Simulation summary

Task: estimate the PBEsol on HSE06 geometries result for interstitial H (charge +1; 5.1 Å into the amorphous Al2O3 from the interface; nearest its centre are H at 0.0 Å, O at 1.0 Å and O at 1.5 Å) in a stack of amorphous Al2O3/amorphous SiO2 heterostructure (remark: atoms' shifts narrowly missed their lab check; one small model of the interface; includes a wider rearrangement of the stack).
Answer: defect-induced initial-state Al 2p binding-energy shift for one atom 2.6 Å from the defect center (higher-valued of 2 site types at that distance) 1.05 eV, initial-state shift in the 1s binding energy of one oxygen atom caused by the defect centered 2.6 Å away 0.65 eV, initial-state shift in the 1s binding energy of one oxygen atom caused by the defect centered 2.7 Å away 0.65 eV, initial-state shift in the 1s binding energy of one oxygen atom caused by the defect centered 2.9 Å away 0.74 eV, initial-state shift in the 1s binding energy of one oxygen atom caused by the defect centered 3.0 Å away 0.42 eV and initial-state O 1s core-level shift (CLS) in binding energy due to the defect for a single atom at 3.1 Å from its centre (lower in value of 2 inequivalent sites there) 0.35 eV

Q: What does PBEsol on HSE06 geometries give for an O vacancy with added F (charge +1; 2.3 Å into the amorphous Al2O3 from the interface; nearest its centre are F at 0.0 Å, Al at 1.7 Å and In at 2.3 Å) in a stack of amorphous Al2O3/amorphous InGaZnO4 heterostructure (remark: atoms' shifts narrowly missed their lab check; one small model of the interface)?
A: The initial-state shift in the 2p binding energy of one aluminum atom caused by the defect centered 1.7 Å away is 0.52 eV, the initial-state shift in the 3d binding energy of one indium atom caused by the defect centered 2.3 Å away is 0.38 eV, the initial-state shift in the 1s binding energy of one oxygen atom caused by the defect centered 2.6 Å away is 0.45 eV, the initial-state O 1s core-level shift (CLS) in binding energy due to the defect for a single atom at 2.7 Å from its centre (lower in value of 2 inequivalent sites there) is 0.22 eV, the defect-induced initial-state O 1s binding-energy shift for one atom 2.7 Å from the defect center (higher-valued of 2 site types at that distance) is 0.46 eV and the initial-state shift in the 1s binding energy of one oxygen atom caused by the defect centered 2.8 Å away is 0.17 eV.

Q: What does PBEsol on HSE06 geometries give for an O vacancy with added 2 F (charge 0; 0.9 Å into the amorphous Al2O3 from the interface; nearest its centre are F at 0.8 Å, Al at 1.5 Å and F at 1.7 Å) in a stack of amorphous Al2O3/amorphous InGaZn4O7 heterostructure (remark: atoms' shifts narrowly missed their lab check; one small model of the interface)?
A: The initial-state shift in the 2p binding energy of one aluminum atom caused by the defect centered 1.5 Å away is 0.20 eV, the initial-state shift in the 2p binding energy of one aluminum atom caused by the defect centered 2.0 Å away is 0.66 eV, the initial-state O 1s core-level shift (CLS) in binding energy due to the defect for a single atom at 2.4 Å from its centre (lower in value of 2 inequivalent sites there) is -0.59 eV, the defect-induced initial-state O 1s binding-energy shift for one atom 2.4 Å from the defect center (higher-valued of 2 site types at that distance) is -0.25 eV, the initial-state shift in the 1s binding energy of one oxygen atom caused by the defect centered 2.5 Å away is 0.03 eV and the initial-state shift in the 2p binding energy of one aluminum atom caused by the defect centered 2.9 Å away is -0.09 eV.

Task: estimate the PBEsol on HSE06 geometries result for an O vacancy (charge 0; 3.1 Å into the amorphous Al2O3 from the interface; nearest its centre are Al at 1.4 Å, Al at 1.6 Å and O at 2.4 Å) in a stack of amorphous ZrO2 on amorphous Al2O3 (remark: atoms' shifts narrowly missed their lab check; one small model of the interface; includes a wider rearrangement of the stack).
Answer: initial-state shift in the 2p binding energy of one aluminum atom caused by the defect centered 1.4 Å away -0.21 eV, initial-state shift in the 2p binding energy of one aluminum atom caused by the defect centered 1.6 Å away 0.00 eV, initial-state shift in the 1s binding energy of one oxygen atom caused by the defect centered 2.4 Å away 0.22 eV, defect-induced initial-state O 1s binding-energy shift averaged over 2 atoms 2.5 Å from the defect center 0.14 eV, initial-state shift in the 2p binding energy of one aluminum atom caused by the defect centered 2.5 Å away 0.59 eV and initial-state O 1s core-level shift (CLS) in binding energy due to the defect for a single atom at 2.6 Å from its centre (lower in value of 2 inequivalent sites there) -0.05 eV

Q: What does PBEsol on r²SCAN geometries give for Si on Al's site (2.9 Å into the amorphous Al2O3 from the electrode's outer plane; nearest its centre are Si at 0.0 Å, O at 1.6 Å and O at 1.6 Å) in a stack of amorphous Al2O3 between Mo(110) electrodes with 6.2 more O per nm² (remark: atoms' shifts narrowly missed their lab check; one small model of the interface; the stack has a lower, rebuilt form; includes a wider rearrangement of the stack)?
A: The defect-induced initial-state Al 2p binding-energy shift for one atom 3.1 Å from the defect center (higher-valued of 2 site types at that distance) is 0.65 eV, the initial-state shift in the 1s binding energy of one oxygen atom caused by the defect centered 3.1 Å away is 0.29 eV, the initial-state shift in the 3d binding energy of one molybdenum atom caused by the defect centered 3.3 Å away is 0.03 eV, the initial-state shift in the 2p binding energy of one aluminum atom caused by the defect centered 3.3 Å away is 0.12 eV, the initial-state shift in the 1s binding energy of one oxygen atom caused by the defect centered 3.3 Å away is -0.20 eV and the initial-state shift in the 1s binding energy of one oxygen atom caused by the defect centered 3.4 Å away is 0.07 eV.